Computed values

Task: estimate the r2SCAN meta-GGA result for a pair made of a native C interstitial and Al incorporated on the Si sublattice in 4H-CSi in P6$_3$mc, no. 186 (4H, q = -1, Cs symmetry).
Answer: bond length r(C–C) in the defect center 1.347 Å and total spin magnetic moment 0 Bohr magnetons